Within HSE06, a calcium–sulfur defect pair (Ca_Al–S_N) in w-aluminium nitride (charge +1, spin 1/2, about Cs symmetry, nucleus: Al with 4 N at 1.85 to 1.97 Å, 1.97 Å from the atom with the most spin) is found to have a quadrupole coupling eQVzz/h of ²⁷Al of 11.0 MHz, a field-gradient asymmetry η of 0.64, a net spin on the atom (in its Voronoi cell) of -0.002 electrons, a net s spin on the atom (in its PAW sphere) of -0.002 electrons, a net p spin on the atom (in its PAW sphere) of -0.005 electrons and a net d spin on the atom (in its PAW sphere) of 0.003 electrons.